DFT results

[r2SCAN] AuCr4GaS8 [F-43m], Cd substituting for Au, 1 in 4 (remark: not the ground state): substitution energy E_sub = -0.87 eV
[r2SCAN] tetragonal RuFeIr₆ [P4/mmm, tetragonal], osmium incorporated on the ruthenium sublattice, sublattice concentration 1/4: substitution energy E_sub = 0.08 eV